Computed values

Calculations on an isolated neutral Li–Lu atom pair (stationary Li atom bombarded by Lu at the stated lab energy, classical treatment, repulsive wall only, lowest state found) with scalar-relativistic r²SCAN (remark: not checked against measurements) yield a nuclear stopping cross section at 2621 eV of 409 eV Å², a nuclear stopping cross section at 7863 eV of 642 eV Å², a nuclear stopping cross section at 26211 eV of 965 eV Å² and a nuclear stopping cross section at 78634 eV of 1230 eV Å². With scalar-relativistic r²SCAN, we obtain for an isolated neutral V–Se atom pair (stationary V atom bombarded by Se at the stated lab energy, classical treatment, repulsive wall only, lowest state found) (remark: not checked against measurements) a nuclear stopping cross section at 255 eV of 467 eV Å², a nuclear stopping cross section at 765 eV of 859 eV Å², a nuclear stopping cross section at 2550 eV of 1440 eV Å² and a nuclear stopping cross section at 7651 eV of 2160 eV Å². Calculations on an isolated neutral Pd–Cd atom pair (stationary Cd atom bombarded by Pd at the stated lab energy, classical treatment, repulsive wall only, lowest state found) with scalar-relativistic r²SCAN (remark: not checked against measurements) yield a nuclear stopping cross section at 195 eV of 510 eV Å², a nuclear stopping cross section at 584 eV of 982 eV Å², a nuclear stopping cross section at 1947 eV of 1830 eV Å² and a nuclear stopping cross section at 5840 eV of 3030 eV Å². Calculations on an isolated neutral F–La atom pair (stationary F atom bombarded by La at the stated lab energy, classical treatment, repulsive wall only, lowest state found) with scalar-relativistic r²SCAN (remark: not checked against measurements) yield a nuclear stopping cross section at 831 eV of 547 eV Å², a nuclear stopping cross section at 2493 eV of 1040 eV Å² and a nuclear stopping cross section at 8311 eV of 1750 eV Å². With scalar-relativistic r²SCAN, we obtain for an isolated neutral Ga–Hg atom pair (stationary Hg atom bombarded by Ga at the stated lab energy, classical treatment, repulsive wall only, lowest state found) (remark: not checked against measurements) a nuclear stopping cross section at 135 eV of 248 eV Å², a nuclear stopping cross section at 404 eV of 483 eV Å², a nuclear stopping cross section at 1348 eV of 903 eV Å² and a nuclear stopping cross section at 4043 eV of 1500 eV Å². Calculations on an isolated neutral He–Mn atom pair (stationary Mn atom bombarded by He at the stated lab energy, classical treatment, repulsive wall only, lowest state found) with scalar-relativistic r²SCAN (remark: not checked against measurements) yield a nuclear stopping cross section at 107 eV of 16.2 eV Å², a nuclear stopping cross section at 322 eV of 23.0 eV Å², a nuclear stopping cross section at 1073 eV of 30.0 eV Å² and a nuclear stopping cross section at 3219 eV of 30.2 eV Å². Calculations on an isolated neutral Ge–Hg atom pair (stationary Hg atom bombarded by Ge at the stated lab energy, classical treatment, repulsive wall only, lowest state found) with scalar-relativistic r²SCAN (remark: not checked against measurements) yield a nuclear stopping cross section at 136 eV of 257 eV Å², a nuclear stopping cross section at 409 eV of 505 eV Å², a nuclear stopping cross section at 1362 eV of 950 eV Å² and a nuclear stopping cross section at 4086 eV of 1580 eV Å². Calculations on an isolated neutral N–Na atom pair (stationary Na atom bombarded by N at the stated lab energy, classical treatment, repulsive wall only, lowest state found) with scalar-relativistic r²SCAN (remark: not checked against measurements) yield a nuclear stopping cross section at 161 eV of 121 eV Å², a nuclear stopping cross section at 483 eV of 188 eV Å², a nuclear stopping cross section at 1609 eV of 264 eV Å² and a nuclear stopping cross section at 4828 eV of 280 eV Å². Calculations on an isolated neutral Kr–Pb atom pair (stationary Pb atom bombarded by Kr at the stated lab energy, classical treatment, repulsive wall only, lowest state found) with scalar-relativistic r²SCAN (remark: not checked against measurements) yield a nuclear stopping cross section at 140 eV of 325 eV Å², a nuclear stopping cross section at 421 eV of 609 eV Å², a nuclear stopping cross section at 1404 eV of 1150 eV Å² and a nuclear stopping cross section at 4213 eV of 1870 eV Å². Calculations on an isolated pair of neutral P and Cs atoms (lowest electronic state found, classical scattering by the repulsive part of the potential, Cs striking P at rest, by laboratory energy) with scalar-relativistic r²SCAN (remark: not checked against measurements) yield a nuclear stopping cross section at 529 eV of 767 eV Å², a nuclear stopping cross section at 1587 eV of 1340 eV Å², a nuclear stopping cross section at 5291 eV of 2170 eV Å² and a nuclear stopping cross section at 15873 eV of 3080 eV Å². Calculations on an isolated neutral P–Cd atom pair (stationary P atom bombarded by Cd at the stated lab energy, classical treatment, repulsive wall only, lowest state found) with scalar-relativistic r²SCAN (remark: not checked against measurements) yield a nuclear stopping cross section at 463 eV of 598 eV Å², a nuclear stopping cross section at 1389 eV of 1110 eV Å², a nuclear stopping cross section at 4629 eV of 1930 eV Å² and a nuclear stopping cross section at 13888 eV of 2780 eV Å². Calculations on an isolated neutral In–Sb atom pair (stationary Sb atom bombarded by In at the stated lab energy, classical treatment, repulsive wall only, lowest state found) with scalar-relativistic r²SCAN (remark: not checked against measurements) yield a nuclear stopping cross section at 194 eV of 528 eV Å², a nuclear stopping cross section at 583 eV of 1050 eV Å², a nuclear stopping cross section at 1943 eV of 1990 eV Å² and a nuclear stopping cross section at 5829 eV of 3230 eV Å². With scalar-relativistic r²SCAN, we obtain for an isolated pair of neutral F and Y atoms (lowest electronic state found, classical scattering by the repulsive part of the potential, Y striking F at rest, by laboratory energy) (remark: not checked against measurements) a nuclear stopping cross section at 568 eV of 451 eV Å², a nuclear stopping cross section at 1704 eV of 825 eV Å², a nuclear stopping cross section at 5680 eV of 1370 eV Å² and a nuclear stopping cross section at 17039 eV of 1850 eV Å². With scalar-relativistic r²SCAN, we obtain for an isolated pair of neutral K and Te atoms (lowest electronic state found, classical scattering by the repulsive part of the potential, Te striking K at rest, by laboratory energy) (remark: not checked against measurements) a nuclear stopping cross section at 426 eV of 752 eV Å², a nuclear stopping cross section at 1279 eV of 1330 eV Å², a nuclear stopping cross section at 4264 eV of 2210 eV Å² and a nuclear stopping cross section at 12791 eV of 3240 eV Å². With scalar-relativistic r²SCAN, we obtain for an isolated neutral Cs–W atom pair (stationary Cs atom bombarded by W at the stated lab energy, classical treatment, repulsive wall only, lowest state found) (remark: not checked against measurements) a nuclear stopping cross section at 238 eV of 686 eV Å², a nuclear stopping cross section at 715 eV of 1330 eV Å², a nuclear stopping cross section at 2383 eV of 2520 eV Å² and a nuclear stopping cross section at 7150 eV of 4240 eV Å². With scalar-relativistic r²SCAN, we obtain for an isolated neutral Ne–Lu atom pair (stationary Lu atom bombarded by Ne at the stated lab energy, classical treatment, repulsive wall only, lowest state found) (remark: not checked against measurements) a nuclear stopping cross section at 112 eV of 67.1 eV Å², a nuclear stopping cross section at 335 eV of 119 eV Å², a nuclear stopping cross section at 1115 eV of 208 eV Å² and a nuclear stopping cross section at 3346 eV of 310 eV Å². With scalar-relativistic r²SCAN, we obtain for an isolated pair of neutral As and Cs atoms (lowest electronic state found, classical scattering by the repulsive part of the potential, As striking Cs at rest, by laboratory energy) (remark: not checked against measurements) a nuclear stopping cross section at 156 eV of 379 eV Å², a nuclear stopping cross section at 469 eV of 696 eV Å², a nuclear stopping cross section at 1564 eV of 1270 eV Å² and a nuclear stopping cross section at 4691 eV of 1980 eV Å². Calculations on an isolated neutral Ne–Hf atom pair (stationary Hf atom bombarded by Ne at the stated lab energy, classical treatment, repulsive wall only, lowest state found) with scalar-relativistic r²SCAN (remark: not checked against measurements) yield a nuclear stopping cross section at 111 eV of 66.0 eV Å², a nuclear stopping cross section at 334 eV of 118 eV Å², a nuclear stopping cross section at 1113 eV of 206 eV Å² and a nuclear stopping cross section at 3339 eV of 307 eV Å². Calculations on an isolated neutral P–Ir atom pair (stationary P atom bombarded by Ir at the stated lab energy, classical treatment, repulsive wall only, lowest state found) with scalar-relativistic r²SCAN (remark: not checked against measurements) yield a nuclear stopping cross section at 721 eV of 672 eV Å², a nuclear stopping cross section at 2162 eV of 1290 eV Å², a nuclear stopping cross section at 7206 eV of 2300 eV Å² and a nuclear stopping cross section at 21617 eV of 3520 eV Å². Calculations on an isolated pair of neutral Mo and Cs atoms (lowest electronic state found, classical scattering by the repulsive part of the potential, Cs striking Mo at rest, by laboratory energy) with scalar-relativistic r²SCAN (remark: not checked against measurements) yield a nuclear stopping cross section at 239 eV of 659 eV Å², a nuclear stopping cross section at 716 eV of 1250 eV Å², a nuclear stopping cross section at 2385 eV of 2280 eV Å² and a nuclear stopping cross section at 7155 eV of 3680 eV Å². Calculations on an isolated neutral Br–Xe atom pair (stationary Xe atom bombarded by Br at the stated lab energy, classical treatment, repulsive wall only, lowest state found) with scalar-relativistic r²SCAN (remark: not checked against measurements) yield a nuclear stopping cross section at 161 eV of 424 eV Å², a nuclear stopping cross section at 483 eV of 770 eV Å², a nuclear stopping cross section at 1609 eV of 1380 eV Å² and a nuclear stopping cross section at 4826 eV of 2160 eV Å². With scalar-relativistic r²SCAN, we obtain for an isolated neutral Br–Rh atom pair (stationary Rh atom bombarded by Br at the stated lab energy, classical treatment, repulsive wall only, lowest state found) (remark: not checked against measurements) a nuclear stopping cross section at 178 eV of 393 eV Å², a nuclear stopping cross section at 533 eV of 773 eV Å², a nuclear stopping cross section at 1776 eV of 1420 eV Å² and a nuclear stopping cross section at 5329 eV of 2230 eV Å². Calculations on an isolated neutral Si–Ni atom pair (stationary Ni atom bombarded by Si at the stated lab energy, classical treatment, repulsive wall only, lowest state found) with scalar-relativistic r²SCAN (remark: not checked against measurements) yield a nuclear stopping cross section at 148 eV of 181 eV Å², a nuclear stopping cross section at 444 eV of 335 eV Å², a nuclear stopping cross section at 1479 eV of 558 eV Å² and a nuclear stopping cross section at 4436 eV of 776 eV Å². Calculations on an isolated pair of neutral Sc and W atoms (lowest electronic state found, classical scattering by the repulsive part of the potential, Sc striking W at rest, by laboratory energy) with scalar-relativistic r²SCAN (remark: not checked against measurements) yield a nuclear stopping cross section at 124 eV of 159 eV Å², a nuclear stopping cross section at 373 eV of 307 eV Å², a nuclear stopping cross section at 1245 eV of 577 eV Å² and a nuclear stopping cross section at 3734 eV of 919 eV Å². With scalar-relativistic r²SCAN, we obtain for an isolated pair of neutral O atoms (lowest electronic state found, classical scattering by the repulsive part of the potential, O striking O at rest, by laboratory energy) (remark: not checked against measurements; the basis may hold a barely bound electron too tightly) a nuclear stopping cross section at 200 eV of 121 eV Å², a nuclear stopping cross section at 600 eV of 209 eV Å², a nuclear stopping cross section at 2000 eV of 295 eV Å² and a nuclear stopping cross section at 6000 eV of 302 eV Å². With scalar-relativistic r²SCAN, we obtain for an isolated neutral Si–Bi atom pair (stationary Bi atom bombarded by Si at the stated lab energy, classical treatment, repulsive wall only, lowest state found) (remark: not checked against measurements) a nuclear stopping cross section at 113 eV of 103 eV Å², a nuclear stopping cross section at 340 eV of 189 eV Å², a nuclear stopping cross section at 1134 eV of 336 eV Å² and a nuclear stopping cross section at 3403 eV of 502 eV Å². Calculations on an isolated pair of neutral Cu and Se atoms (lowest electronic state found, classical scattering by the repulsive part of the potential, Se striking Cu at rest, by laboratory energy) with scalar-relativistic r²SCAN (remark: not checked against measurements) yield a nuclear stopping cross section at 224 eV of 398 eV Å², a nuclear stopping cross section at 673 eV of 770 eV Å², a nuclear stopping cross section at 2243 eV of 1440 eV Å² and a nuclear stopping cross section at 6728 eV of 2200 eV Å². Calculations on an isolated neutral Al–Bi atom pair (stationary Bi atom bombarded by Al at the stated lab energy, classical treatment, repulsive wall only, lowest state found) with scalar-relativistic r²SCAN (remark: not checked against measurements) yield a nuclear stopping cross section at 113 eV of 96.7 eV Å², a nuclear stopping cross section at 339 eV of 178 eV Å², a nuclear stopping cross section at 1129 eV of 312 eV Å² and a nuclear stopping cross section at 3387 eV of 464 eV Å². Calculations on an isolated neutral Co–Hg atom pair (stationary Co atom bombarded by Hg at the stated lab energy, classical treatment, repulsive wall only, lowest state found) with scalar-relativistic r²SCAN (remark: not checked against measurements) yield a nuclear stopping cross section at 440 eV of 714 eV Å², a nuclear stopping cross section at 1321 eV of 1350 eV Å², a nuclear stopping cross section at 4404 eV of 2520 eV Å² and a nuclear stopping cross section at 13211 eV of 4240 eV Å². Calculations on an isolated neutral Rb–Sn atom pair (stationary Sn atom bombarded by Rb at the stated lab energy, classical treatment, repulsive wall only, lowest state found) with scalar-relativistic r²SCAN (remark: not checked against measurements) yield a nuclear stopping cross section at 172 eV of 449 eV Å², a nuclear stopping cross section at 516 eV of 822 eV Å², a nuclear stopping cross section at 1720 eV of 1520 eV Å² and a nuclear stopping cross section at 5160 eV of 2380 eV Å². With scalar-relativistic r²SCAN, we obtain for an isolated pair of neutral S and Nb atoms (lowest electronic state found, classical scattering by the repulsive part of the potential, S striking Nb at rest, by laboratory energy) (remark: not checked against measurements) a nuclear stopping cross section at 135 eV of 199 eV Å², a nuclear stopping cross section at 404 eV of 365 eV Å², a nuclear stopping cross section at 1345 eV of 600 eV Å² and a nuclear stopping cross section at 4035 eV of 865 eV Å². With scalar-relativistic r²SCAN, we obtain for an isolated neutral K–Sb atom pair (stationary K atom bombarded by Sb at the stated lab energy, classical treatment, repulsive wall only, lowest state found) (remark: not checked against measurements) a nuclear stopping cross section at 411 eV of 724 eV Å², a nuclear stopping cross section at 1234 eV of 1280 eV Å², a nuclear stopping cross section at 4114 eV of 2160 eV Å² and a nuclear stopping cross section at 12343 eV of 3180 eV Å².